According to r²SCAN, Sr$_3$Ni$_2$Zn$_2$P$_4$ (strontium nickel zinc phosphide) (P$\bar{3}$m1) has an electron occupation of the 3d subshell per nickel atom of 9.0, a nickel 3d band centre (filled states only, Fermi level at zero) of -1.45 eV, an electron occupation of the 3d subshell per zinc atom of 10, a zinc 3d band centre (filled states only, Fermi level at zero) of -7.20 eV, an electron occupation of the 3p subshell per phosphorus atom of 4.6 and a phosphorus 3p band centre (filled states only, Fermi level at zero) of -2.82 eV.
According to r²SCAN+rVV10, C$_{10}$H$_{14}$O$_3$Se (P$\bar{1}$) has an electron occupation of the 4p subshell per selenium atom of 4.1 and a centre of gravity of the occupied Se 4p states with respect to the top of the valence band of -1.57 eV.
At the r²SCAN level, EuIn4 (C2/m) shows an electron occupation of the 5d subshell per europium atom of 1.6, a europium 5d band centre (filled states only, Fermi level at zero) of -3.02 eV, an electron occupation of the 4f subshell per europium atom of 6.9, a europium 4f band centre (filled states only, Fermi level at zero) of -0.54 eV, an electron occupation of the 5s subshell per indium atom of 1.1 and an indium 5s band centre (filled states only, Fermi level at zero) of -5.79 eV.
At the r²SCAN level, ZnSnF$_6$ (zinc tin fluoride) (Fm$\bar{3}$m) shows an electron occupation of the 2p subshell per fluorine atom of 5.7 and a centre of gravity of the occupied F 2p states with respect to the top of the valence band of -2.09 eV.
At the r²SCAN level, Ba2RhIrGa6 (C2/m) shows an electron occupation of the 4s subshell per gallium atom of 1.2, a gallium 4s band centre (filled states only, Fermi level at zero) of -6.60 eV, an electron occupation of the 4p subshell per gallium atom of 2.2 and a gallium 4p band centre (filled states only, Fermi level at zero) of -3.23 eV.
At the r²SCAN level, PdCuZn$_3$ intermetallic (Pnma) shows an electron occupation of the 4d subshell per palladium atom of 9.6, a palladium 4d band centre (filled states only, Fermi level at zero) of -3.55 eV, an electron occupation of the 3d subshell per copper atom of 9.8, a copper 3d band centre (filled states only, Fermi level at zero) of -3.29 eV, an electron occupation of the 3d subshell per zinc atom of 10 and a zinc 3d band centre (filled states only, Fermi level at zero) of -7.74 eV.
According to r²SCAN, MgTi$_5$Ga$_3$ intermetallic (P6$_3$/mcm) has an electron occupation of the 3d subshell per titanium atom of 3.0, a titanium 3d band centre (filled states only, Fermi level at zero) of -1.31 eV, an electron occupation of the 4s subshell per gallium atom of 1.2, a gallium 4s band centre (filled states only, Fermi level at zero) of -6.81 eV, an electron occupation of the 4p subshell per gallium atom of 2.8 and a gallium 4p band centre (filled states only, Fermi level at zero) of -2.47 eV.
At the r²SCAN+rVV10 level, Ba6Ge2ON (Fm-3m) shows an electron occupation of the 2p subshell per oxygen atom of 5.3, an oxygen 2p band centre (filled states only, Fermi level at zero) of -3.01 eV, an electron occupation of the 2p subshell per nitrogen atom of 4.8 and a nitrogen 2p band centre (filled states only, Fermi level at zero) of -0.93 eV.
According to r²SCAN+rVV10, C9H5ClCrO3 (P212121) has an electron occupation of the 3d subshell per chromium atom of 5.3, a centre of gravity of the occupied Cr 3d states with respect to the top of the valence band of -1.49 eV, an electron occupation of the 1s subshell per hydrogen atom of 0.7, a centre of gravity of the occupied H 1s states with respect to the top of the valence band of -6.94 eV, an electron occupation of the 2p subshell per carbon atom of 2.6 and a centre of gravity of the occupied C 2p states with respect to the top of the valence band of -5.87 eV.
At the r²SCAN level, MgB$_{12}$ (magnesium boride) (Fm$\bar{3}$m) shows an electron occupation of the 2p subshell per boron atom of 2.4 and a centre of gravity of the occupied B 2p states with respect to the top of the valence band of -4.62 eV.
At the r²SCAN level, LaTi$_2$Ni$_2$ intermetallic (I4/mmm) shows an electron occupation of the 5d subshell per lanthanum atom of 2.6, a lanthanum 5d band centre (filled states only, Fermi level at zero) of -1.99 eV, an electron occupation of the 4f subshell per lanthanum atom of 0.2, a lanthanum 4f band centre (filled states only, Fermi level at zero) of -1.66 eV, an electron occupation of the 3d subshell per titanium atom of 2.9 and a titanium 3d band centre (filled states only, Fermi level at zero) of -1.82 eV.
At the r²SCAN level, Sr2PdCu4Si3 (P-4m2) shows an electron occupation of the 4d subshell per palladium atom of 9.5, a palladium 4d band centre (filled states only, Fermi level at zero) of -2.90 eV, an electron occupation of the 3d subshell per copper atom of 9.7, a copper 3d band centre (filled states only, Fermi level at zero) of -3.30 eV, an electron occupation of the 3p subshell per silicon atom of 3.5 and a silicon 3p band centre (filled states only, Fermi level at zero) of -2.73 eV.
According to r²SCAN+rVV10, C5H11Cl2NO2PtS (P1) has an electron occupation of the 3p subshell per chlorine atom of 5.5 and a centre of gravity of the occupied Cl 3p states with respect to the top of the valence band of -2.01 eV.
At the r²SCAN level, ordered Hf$_{0.25}$Zr$_{0.75}$Sb (R3) shows an electron occupation of the 5p subshell per antimony atom of 3.5 and an antimony 5p band centre (filled states only, Fermi level at zero) of -3.32 eV.
At the r²SCAN+U level, Sr$_2$MnCmO$_6$ (P2$_1$/c) shows an electron occupation of the 3d subshell per manganese atom of 4.8, a manganese 3d band centre (filled states only, Fermi level at zero) of -4.15 eV, an occupation number n_6d per Cm atom of 1.5, an occupied Cm 6d band center relative to the Fermi level of -3.35 eV, an occupation number n_5f per Cm atom of 6.9 and an occupied Cm 5f band center relative to the Fermi level of -1.85 eV.
According to r²SCAN, Y$_4$GaS$_3$ (yttrium gallium sulfide) (I4/mmm) has an electron occupation of the 4d subshell per yttrium atom of 2.1, an electron occupation of the 4s subshell per gallium atom of 1.2, a gallium 4s band centre (filled states only, Fermi level at zero) of -6.19 eV, an electron occupation of the 4p subshell per gallium atom of 2.5, a gallium 4p band centre (filled states only, Fermi level at zero) of -1.26 eV and an electron occupation of the 3p subshell per sulfur atom of 4.7.
At the r²SCAN+rVV10 level, C$_{12}$H$_{15}$Cl$_3$NO$_5$P (P2$_1$) shows an electron occupation of the 2p subshell per carbon atom of 2.7, a centre of gravity of the occupied C 2p states with respect to the top of the valence band of -4.74 eV, an electron occupation of the 1s subshell per hydrogen atom of 0.7, a centre of gravity of the occupied H 1s states with respect to the top of the valence band of -4.90 eV, an electron occupation of the 3p subshell per phosphorus atom of 1.2 and a centre of gravity of the occupied P 3p states with respect to the top of the valence band of -5.70 eV.
According to r²SCAN+rVV10, YAuSnSe$_3$ (yttrium gold tin selenide) (Pnma) has an electron occupation of the 4p subshell per selenium atom of 4.6 and a centre of gravity of the occupied Se 4p states with respect to the top of the valence band of -2.89 eV.
According to r²SCAN, ScNb$_2$Al$_4$ intermetallic (I4/mmm) has an electron occupation of the 3d subshell per scandium atom of 1.8, a scandium 3d band centre (filled states only, Fermi level at zero) of -1.38 eV, an electron occupation of the 4d subshell per niobium atom of 4.5, a niobium 4d band centre (filled states only, Fermi level at zero) of -1.90 eV, an electron occupation of the 3p subshell per aluminum atom of 2.2 and an aluminum 3p band centre (filled states only, Fermi level at zero) of -2.79 eV.
At the r²SCAN+rVV10 level, C$_{14}$H$_{10}$O$_4$S$_2$ (C2/c) shows an electron occupation of the 3p subshell per sulfur atom of 3.8 and a centre of gravity of the occupied S 3p states with respect to the top of the valence band of -3.23 eV.
According to r²SCAN+rVV10, Fr$_2$TlSbBr$_6$ (Fm$\bar{3}$m) has an electron occupation of the 4p subshell per bromine atom of 5.5 and a centre of gravity of the occupied Br 4p states with respect to the top of the valence band of -3.29 eV.
According to r²SCAN, Sr$_2$Pt$_4$CuSb$_3$ (strontium platinum copper antimonide) (P$\bar{4}$m2) has an electron occupation of the 5p subshell per antimony atom of 3.7 and an antimony 5p band centre (filled states only, Fermi level at zero) of -3.95 eV.
According to r²SCAN+rVV10, Sc$_7$GaI$_{12}$ (scandium gallium iodide) (R$\bar{3}$) has an electron occupation of the 3d subshell per scandium atom of 1.8, a centre of gravity of the occupied Sc 3d states with respect to the top of the valence band of -2.61 eV, an electron occupation of the 4s subshell per gallium atom of 1.3, a centre of gravity of the occupied Ga 4s states with respect to the top of the valence band of -6.62 eV, an electron occupation of the 4p subshell per gallium atom of 2.9 and a centre of gravity of the occupied Ga 4p states with respect to the top of the valence band of -1.74 eV.
According to r²SCAN+U, Rb$_3$Mn$_2$F$_7$ (rubidium manganese fluoride) (I4/mmm) has an electron occupation of the 4p subshell per rubidium atom of 6.0, a centre of gravity of the occupied Rb 4p states with respect to the top of the valence band of -9.64 eV, an electron occupation of the 3d subshell per manganese atom of 5.2, a centre of gravity of the occupied Mn 3d states with respect to the top of the valence band of -1.63 eV, an electron occupation of the 2p subshell per fluorine atom of 5.8 and a centre of gravity of the occupied F 2p states with respect to the top of the valence band of -3.82 eV.